Calculated properties

* OsBe2B3 (R3m): r²SCAN net magnetic moment 0.00 μB per atom
* ThIr2Al2 (P4/nmm): r²SCAN bulk modulus 162 GPa
* MgMn(CO3)2 (R-3), start: r²SCAN: spin-polarised G0W0@r2SCAN (with PBEsol+U's spin-orbit coupling added) band gap by G0W0 from r2SCAN with spin-orbit coupling 7.02 eV, splitting of the conduction edge between the spins by G0W0 from r2SCAN with spin-orbit coupling 0.00 eV, margin from the conduction edge up to the lowest empty d level by G0W0 from r2SCAN with spin-orbit coupling 0.00 eV
* alpha-PbO2-type germanium oxide: HSE06 calculated band gap 3.98 eV [experiment: GeO2 (amorphous): optical gap 5.6 eV (absorption edge, fused glass)]